Within LAK, LuB4 (P4/mbm) (r2SCAN structure) is found to have an average Fermi velocity of 7.69 ×10⁵ m/s.

perovskite CaHfO3 ((110) film at 0% biaxial strain, space group P-1, pseudocubic axes a ≤ b) was studied in PBEsol on r2SCAN+rVV10 geometries (remark: not checked against measurements), where its average oxygen Born charge along a equals -2.64 e, its avg. O Born effective charge (BEC, bb component) equals -2.70 e and its average c-axis Born charge of oxygen equals -2.70 e.

Si$_2$Cl$_6$ on O-precovered Mo(110) (half monolayer, threefold hollows, 2×1 periodicity) (coverage 0.89 per nm², reacted: split into Si2Cl4 (on O) and 2 × Cl (on Mo), 2 Si-Cl bonds opened) was studied in vdW-DF2 (remark: not checked against measurements; other products may be lower), where its energy of reactive adsorption from the gas phase, negative for exothermic adsorption equals -2.29 eV.

Within r2SCAN-D4//ωB97X-D3(BJ), the gas-phase electron-impact dissociative ionization e + AsH$_2$ → AsH⁺ + H + 2e (remark: not checked against measurements) is found to have a thermodynamic threshold (T = 0 K) of 12.73 eV.